Computed values

L21 ScCu₂Ga was studied in r2SCAN meta-GGA, where its interband part of Im ε(ω) at a photon energy of 0.5 eV equals 18, its interband part of Im ε(ω) at a photon energy of 0.75 eV equals 13, its interband part of Im ε(ω) at a photon energy of 1 eV equals 11, its interband part of Im ε(ω) at a photon energy of 1.25 eV equals 22, its interband part of Im ε(ω) at a photon energy of 1.5 eV equals 24 and its interband part of Im ε(ω) at a photon energy of 2 eV equals 16. Within r2SCAN meta-GGA, Ce₂Zn₅Pb (space group Cmcm, orthorhombic) is found to have a net magnetic moment μ of 0.27 Bohr magnetons per atom.